First-principles data

Q: What does rMS-RPBEl give for a (100)-oriented orthorhombic AISe surface (11.0 Å slab) (remark: doubtful: it includes the strain energy of another functional's geometry)?
A: The surface energy per unit area is 0.18 J m-2.

Q: What does DFT-r2SCAN give for a neutral Al vacancy in Co2CuAl2 (R-3m) (35-atom cell)?
A: The average outward displacement of the defect's nearest neighbors is -0.025 Å and the max. displacement of host atoms is 0.056 Å.

Task: estimate the DFT-HSE06 result for Mn substituting for Pd in NbPd2 (Immm) (25% Mn).
Answer: mean density of states in a window of roughly ±0.4 eV centred on E_F 0.496 states/eV per atom, spin polarization P close to the Fermi level -10.59 %, net μ_spin per cell 3.824 μ_B and maximum local spin moment 4.292 μ_B

Task: estimate the EAM (force field) result for Co2AgCu4 (R3m).
Answer: elastic constant C44 27.27 GPa and Poisson's ratio (Voigt–Reuss–Hill average) 0.373

Task: estimate the DFT-r2SCAN result for a (11-20) slab of Tl3AsSe3 (thallium arsenic selenide) (R3m) (14.7 Å slab).
Answer: calculated smallest valence-to-conduction band gap at the same k-point 1.326 eV
Measurements on bulk Tl3AsSe3 (R3m) find a band gap of 1.3 eV.

Task: estimate the r²SCAN+SOC result for Bi substituting for Se in PbSe2 (I4/mcm) (1 in 16).
Answer: ΔE_sub 0.89 eV

Task: estimate the rev-vdW-DF2 result for Al substituting for Si in BaIr4Si4 (I4/m) (1 in 12).
Answer: mean density of states in a window of roughly ±0.4 eV centred on E_F 0.287 states/eV per atom

Task: estimate the DFT-r2SCAN result for the (110) surface of LiScPdGe (F-43m) (8.8 Å film).
Answer: E_vac − E_F 2.74 eV

Q: What does r²SCAN+SOC give for a (110)-oriented LiTaRuSi surface (F-43m) (14.8 Å slab)?
A: The surface energy per unit area is 2.30 J m-2.

Task: estimate the DFT-HSE06 result for a (101)-oriented LiYS2 surface (I41/amd) (9.7 Å slab).
Answer: ionization potential (IP) 6.51 eV

Task: estimate the DFT (LDA) result for La8Sb5Te (I-4).
Answer: mean density of states in a window of roughly ±0.4 eV centred on E_F 0.970 states/eV per atom

Q: What does r²SCAN+SOC give for Sn substituting for Ge (4-fold site) in La2Rh4ZnGe3 (C222) (1 in 9)?
A: The mean density of states in a window of roughly ±0.4 eV centred on E_F is 0.579 states/eV per atom.

Task: estimate the PET-OMat-S (machine-learned potential) result for a (110)-oriented MoCoSi surface (F-43m) (3.9 Å slab).
Answer: surface energy per unit area 1.97 J m-2

Task: estimate the DFT-HSE06 result for Ag3PSe4 (P-43n).
Answer: calculated widest band gap in the vicinity of the Fermi level 0.971 eV and calculated E_LUMO − E_HOMO 0.971 eV

Task: estimate the DFT (LDA) result for a neutral carbon vacancy (V_C) (2-fold site) in PbC4O4 (lead(II) squarate) (I41/amd) (supercell size: 36 atoms).
Answer: calculated widest band gap in the vicinity of the Fermi level 1.028 eV and calculated E_LUMO − E_HOMO 1.028 eV

Task: estimate the DFT-HSE06 result for a neutral O vacancy (4-fold site) in SrMgS2O8 (R-3) (48-atom cell).
Answer: calculated widest band gap in the vicinity of the Fermi level 6.567 eV and calculated E_LUMO − E_HOMO 6.567 eV

Task: estimate the r²SCAN+SOC result for a (10-10)-oriented BaRh2In surface (R-3m) (6.7 Å slab) (remark: doubtful: it includes the strain energy of another functional's geometry).
Answer: surface energy per unit area 1.18 J m-2

Q: What does DFT-PBEsol give for a (100)-oriented ordered Ge0.25Si0.75 surface (P-4m2) (13.6 Å layer with hydrogen surface passivation)?
A: The calculated smallest valence-to-conduction band gap at the same k-point is 0.736 eV.

Q: What does r²SCAN+D3(BJ) give for an atomically thin sheet of ordered TiSnS0.5Se3.5 (Cm) (1-layer slab)?
A: The average nearest-neighbor distance is 2.560 Å, the height difference Δz between the highest and lowest atoms is 3.127 Å, the lattice constant a is 6.527 Å and the unit-cell parameter b is 7.242 Å.

Task: estimate the PET-OMat-S (machine-learned potential) result for a (110)-oriented Ba8CuGa2 surface (C2/m) (10.8 Å slab).
Answer: surface energy per unit area 0.13 J m-2

Task: estimate the SG4 result for a (100)-oriented LiCl2 surface (P-1) (7.0 Å slab).
Answer: conduction band minimum below the vacuum level 4.15 eV

Task: estimate the HISS result for the (110) surface of MgZnS2 (I-42d) (9.8 Å film).
Answer: ionization potential (IP) 7.32 eV

Task: estimate the DFT-r2SCAN result for tetragonal caesium perrhenate (I41/amd).
Answer: lattice constant a 5.909 Å, c-axis lattice parameter 14.76 Å, volumetric mass density 4.936 g/cm³, average nearest-neighbor distance 1.967 Å and shortest nearest-neighbor distance 1.741 Å
In the lab, CsReO4 (orthorhombic H0_4, Pnma) shows a density of 4.99 g/cm³.

Q: What does r²SCAN+D3(BJ) give for Ir4CuAuZn6 (C2/m)?
A: The formation energy from the elements is -0.23 eV/atom.